Calculated properties

With r2SCAN meta-GGA, we obtain for neutral Va_{O} in O6Sn2Ti (P-421m) (at the O-rich extreme) a formation energy of 4.40 eV.
With r2SCAN meta-GGA, we obtain for AlNSc2 (C2/c) an elongation of the equilibrium shape of 1.23, a flatness of the equilibrium shape of 1.06, a share of the equilibrium shape on its main form of face of 34 %, a mean surface energy of the equilibrium shape of 1.499 J/m², a formation energy of a 5 nm particle of -1.048 eV per atom and a sphericity of the equilibrium shape of 0.93.